At the r²SCAN+rVV10 level, polar orthorhombic ZrO2 with Sn substituting for 6.25% of the cations ((001) film, +2% biaxial strain, Zr30Sn2O64 SQS cell, homogeneous polarization switching via Pbcm with O crossing the cation planes) (remark: not checked against measurements) shows a switching barrier of 145.1 meV per formula unit, an energy of the reversed state relative to the start, with the dopants left in place of 0.3 meV per formula unit and a spontaneous polarization (half the charge switched along c) of 74.1 μC/cm².